[hybrid DFT (HSE06)] trilithium niobate [I4/mmm]: calculated band gap = 2.7 eV
[PBEsol+D3] In₃Ga₂AlAs₆ [C222] (remark: doubtful: the gap is so narrow that the bands may be crossed or inverted): calculated band gap = 0.1 eV
[M06-2X] BaSr2Tl3S3Cl3 [Cm], +2% biaxial strain in the (001) plane, other dimensions held: calculated band gap = 5.2 eV
[hybrid DFT (HSE06)] RbPbSbBr₄Cl₂ [C2]: calculated band gap = 3.5 eV
[TASK] W₂SeSO₈ [Cm]: calculated band gap = 0.4 eV
[DFT (PBEsol)] Ba2SrTeO6 [R-3]: calculated band gap = 3.4 eV
[DFT (PBEsol)] In₆AlAs₆P [R3m]: calculated band gap = 0.0 eV
[DD-RSH-CAM] CdAlNO [Pmc2₁]: calculated band gap = 2.6 eV
[evGW0@r²SCAN] KInCl₃ [R3], +0.5% (0001) biaxial strain: calculated band gap = 4.6 eV
[hybrid DFT (HSE06)] Rh4Au [I4/m]: calculated band gap = 0.0 eV
[hybrid DFT (HSE06)] NaSnH [Ama2] (remark: doubtful): calculated band gap = 0.2 eV
[hybrid DFT (HSE06)] ZrPtGe [F-43m]: calculated band gap = 1.6 eV
[r²SCAN+rVV10] Mo₃CuAl₂ [P2/m]: calculated band gap = 0.0 eV
[M05] AuRhO₂ [R-3m], constrained to the AuCoO₂ lattice: calculated band gap = 2.6 eV
[hybrid DFT (HSE06)] GaAlInB₂N₅ [Cm], -1.6% (001) biaxial strain: calculated band gap = 3.2 eV
[MN12-SX] Cs₂PtF₄Cl₂ [I4/mmm], uniaxial [001] strain of +1%: calculated band gap = 3.9 eV
[MS-PBEl] NaSrInF₆ [P312]: calculated band gap = 6.0 eV
[hybrid DFT (HSE06)] Rh2O3(II)-type diindium trioxide, +1.5% strain along [010], no Poisson relaxation: calculated band gap = 2.4 eV; vs measured: unstrained In2O3 (Ia-3): band gap = 2.8 eV (indirect)
[HSE12s] Ga₂AlNAs₂ [I-4m2]: calculated band gap = 0.8 eV
[rSCAN] ordered RuTa₀.₅Nb₀.₅N₂ [P3m1]: calculated band gap = 0.0 eV
[hybrid DFT (HSE06)] ordered AlAs₀.₇₅Sb₀.₂₅ [Pmm2], 6 GPa: calculated band gap = 1.3 eV
[HSE06+D3(BJ)] La4Se3SAt4 [Cm]: calculated band gap = 2.9 eV
[SCAN+rVV10] CSi₃ [P-6m2]: calculated band gap = 0.0 eV
[HSE06+D3(BJ)] 1T-platinum disulphide [P-3m1]: calculated band gap = 0.6 eV; vs measured: band gap = 0.95 eV (layer-type structure)
[LDA (VWN)] RhAsSe [P2₁3]: calculated band gap = 0.8 eV
[hybrid DFT (HSE06)] Sc₄NiCu₃ [P4/mmm]: calculated band gap = 0.0 eV
[HSE12s] β-gallium mononitride, -1.2% (110) biaxial strain: calculated band gap = 3.3 eV; vs measured: unstrained GaN (zincblende, F-43m): band gap = 3.3 eV (0 K)
[Hartree-Fock] SrMg₂BiSb [Cmcm]: calculated band gap = 5.2 eV
[B1WC] CsBr₂ [C2/m]: calculated band gap = 3.1 eV
[hybrid DFT (HSE06)] Sr₂Si₃Al₅ [P-4m2], constrained to the Sr₂Ga₃Al₅ lattice: calculated band gap = 0.0 eV
[DFT (r2SCAN)] Ba3SrNb2O9 [P-3m1], -3% biaxial strain in the (10-10) plane: calculated band gap = 3.4 eV
[WC] CrC [Fm-3m], +1.6% biaxial strain in the (110) plane, other dimensions held: calculated band gap = 0.0 eV